First-principles data

1. V4Al5Ti3Zr4 in I4mm, using the Zr4Ti3Mn5V4 cell parameters: r²SCAN theoretical electronic band gap 0.00 eV
2. NbKS3 in Amm2, [001] axis strained uniaxially by -1.2%: optPBE-vdW (remark: doubtful: it relaxed to a cell whose proportions differ from the given one's by over 8%) theoretical electronic band gap 0.71 eV
3. FeRuNaP2 in C2: LAK theoretical electronic band gap 0.00 eV
4. PtSn2VS8 in P2/m, [100] axis strained uniaxially by -2.4%: vdW-DF-cx theoretical electronic band gap 0.00 eV
5. Ru2Sc4Li in R-3m: rVV10 theoretical electronic band gap 0.00 eV
6. LiTaO3 in R-3c, +6.75% shear strain between [0001] and [1-100]: mTASK theoretical electronic band gap 4.31 eV; vs experiment: unstrained LiTaO3 (R3c): band gap 4.7 eV
7. C2H4N2O2 in P2_1/c, at p = 6 GPa: PBEsol+D3(BJ) theoretical electronic band gap 3.29 eV
8. AuPTe in Cm, -1.2% uniaxial strain along [010]: HSE theoretical electronic band gap 0.00 eV
9. Pd2Co3 in P4/mmm: BEEF-vdW theoretical electronic band gap 0.00 eV
10. BiAl2Rb2AsH2 in Pm, [010] axis strained uniaxially by -1.6%: N12-SX theoretical electronic band gap 2.07 eV
11. In3BN2P2 in P3m1, -3.6% equibiaxial strain in (0001), other strain components zero: HSE theoretical electronic band gap 0.00 eV
12. MgPb4Se2Te3 in I4mm: HSE theoretical electronic band gap 0.89 eV